First-principles data

With HSE06, we obtain for a (110)-oriented surface of ScAg4 (I4/m) (t_film = 4.6 Å) (remark: doubtful) a density of states N(E) averaged over approximately EF ± 0.2 eV of 0.410 states/eV per atom.

With HSE06, we obtain for a film, in (101) orientation, of PtIn2 (approximately 11 Å thick, with Ga on the outermost In sites) a workfunction of 4.40 eV.

Calculations on a silicon substitutional on germanium (Si(Ge)) (site 3 of 5) in Ti4ZnGe7 (I-4m2) (x_Si = 3.57%) with r²SCAN yield a density of states N(E) averaged over approximately EF ± 0.4 eV of 0.377 states/eV per atom.

With OFR2, we obtain for an erbium substitutional on niobium (Er(Nb)) in wolframite-type indium niobate (1 of 4 replaced) a total magnetic moment per cell of 5 μ_B and a maximum atom-resolved spin moment of 3.109 μ_B.

Calculations on a niobium substitutional on tantalum (Nb(Ta)) in LiTaCoGa (F-43m) (1 of 8 replaced) with r²SCAN yield a lattice constant a of 5.872 Å, an average bond length at the dopant site (8 nearest neighbors) of 2.541 Å and a change in average atomic volume of 0.086 %.

With GGA-PBEsol, we obtain for the (100) surface of Cd2SnSiAs4 (I-4) (12.0 Å film) an E_vac − E_CBM of 4.10 eV.

Calculations on the (010) surface of InGa2P2Sb (Imm2) (4.1 Å film) with HSE06 yield an E_vac − E_CBM of 3.39 eV.

Calculations on a (100)-oriented surface of La2RhAl4Ge2 (I4/mmm) (t_film = 6.4 Å) with N12 (remark: doubtful: it includes the strain energy of another functional's geometry) yield a surface formation energy of 1.34 J/m2.

With r²SCAN, we obtain for a (110)-oriented surface of ordered Ta0.375Nb0.625 (P4/mmm) (t_film = 11.6 Å) a surface formation energy of 2.34 J/m2.

With MGGAC, we obtain for Nb4N5 (I4/m) a density of states N(E) averaged over approximately EF ± 0.4 eV of 0.227 states/eV per atom.

With r²SCAN, we obtain for a neutral N vacancy (next to 1 B) in Al3BN2P2 (P3m1) (32-atom cell) a density of states N(E) averaged over approximately EF ± 0.4 eV of 0.132 states/eV per atom.

Calculations on Y2ScAlO6 (P21/c) with MACE-MPA-0 (machine-learned potential) yield a lowest optical phonon frequency at Γ (imaginary shown as negative) of 109.0 cm^-1.

Calculations on Bi2Sb4Se4Te5 (Cm) with HISS yield a theoretical lowest direct bandgap of 0.438 eV.

With r2SCAN+SOC, we obtain for a neutral palladium vacancy (V(Pd)) (site 2 of 5) in ZrPd14Au (P4/mmm) (simulation box of 32 atoms) a density of states N(E) averaged over approximately EF ± 0.4 eV of 1.101 states/eV per atom.

With HSE06, we obtain for monoclinic Ba2BiSbO6 a theoretical lowest direct bandgap of 4.001 eV.

With WC, we obtain for the (101) surface of Ta2Pt (I4/mmm) (13.7 Å film) (remark: doubtful: it includes the strain energy of another functional's geometry) a surface formation energy of 2.76 J/m2.

Calculations on a (010)-oriented surface of InAlTe3 (Cc) (t_film = 12.9 Å) with HSE06 yield a theoretical band gap of 1.44 eV.

Calculations on neutral antisite germanium on the indium sublattice (Ge(In)) (site 2 of 2) in ordered InSn0.5Ge0.5Te2 (P2/m) (32 atoms per supercell, pure elements as reference) with r2SCAN+rVV10+SOC yield an E_form of 0.71 eV.

With HSE06, we obtain for a (010)-oriented surface of In3Al2N3P2 (Cm) (t_film = 7.2 Å) a theoretical band gap of 1.77 eV.

Calculations on a (110)-oriented surface of BaScAuTe3 (Cmcm) (t_film = 4.2 Å) with GGA-PBEsol (remark: doubtful: the cells may differ in a second way, such as a distortion that only some of them made, so their differences needn't come from the stated change) yield a surface formation energy of 0.53 J/m2.

With GGA-PBEsol, we obtain for a neutral magnesium vacancy (V(Mg)) in MgLaRh4 (F-43m) (simulation box of 24 atoms) a density of states N(E) averaged over approximately EF ± 0.4 eV of 0.990 states/eV per atom.

Calculations on copper iron selenide (P-42m) with HISS yield a theoretical largest eigenvalue gap in the neighborhood of the Fermi level of 1.541 eV, a theoretical HOMO-LUMO gap of 1.541 eV and a maximum atom-resolved spin moment of 3.802 μ_B.

Calculations on Ca2HgSn (Fm-3m) with GGA-PBEsol yield a theoretical band gap of 0.00 eV.

With AM05, we obtain for a (100)-oriented surface of ordered Rb0.5K0.5SbS2 (C2) (t_film = 11.4 Å) an ionization potential of 4.44 eV.

With GGA-PBEsol, we obtain for a vanadium substitutional on tantalum in Ta3W5 (Im-3m) (1 of 12 replaced) a density of states N(E) averaged over approximately EF ± 0.4 eV of 0.538 states/eV per atom.

With GGA-PBEsol, we obtain for a (110)-oriented surface of ordered Cd0.5Zn0.5S (I-42d) (t_film = 7.9 Å) a theoretical lowest direct bandgap of 1.975 eV.

Calculations on a (100)-oriented surface of SnSeTe (C2/m) (t_film = 17.5 Å) with GGA-PBEsol yield a density of states N(E) averaged over approximately EF ± 0.2 eV of 0.391 states/eV per atom.

With HSE06, we obtain for a (100)-oriented surface of TiNb4Ge3 (I4/mcm) (t_film = 10.1 Å) a workfunction of 4.32 eV.

With HSE06, we obtain for Zn substituting for Cu in Cu2HgSnS2Te2 (C2) (1 in 8) a density of states N(E) averaged over approximately EF ± 0.4 eV of 0.177 states/eV per atom.

With SCAN+rVV10, we obtain for BaO6Cl2 (Fdd2) a theoretical lowest direct bandgap of 6.207 eV.

With vdW-DF3-opt2, we obtain for the (110) surface of Sc2PdAg (Fm-3m) (4.7 Å film) a density of states N(E) averaged over approximately EF ± 0.2 eV of 1.028 states/eV per atom.

Calculations on a neutral Sb interstitial in CaSb3 (C2/m) (32-atom cell) with r²SCAN yield a maximum host-atom displacement of 0.698 Å.